Task: estimate the PET-MAD-S 1.6 (machine-learned potential) result for Ti₃TaTl₂C₂ (P3m1) (remark: without LO-TO splitting).
Answer: highest zone-center phonon frequency 608 cm⁻¹

Q: What does MACE-MPA-0 (machine-learned potential) give for Y₃AuIn₅ (P-62m) (remark: without LO-TO splitting)?
A: The highest zone-center phonon frequency is 147 cm⁻¹.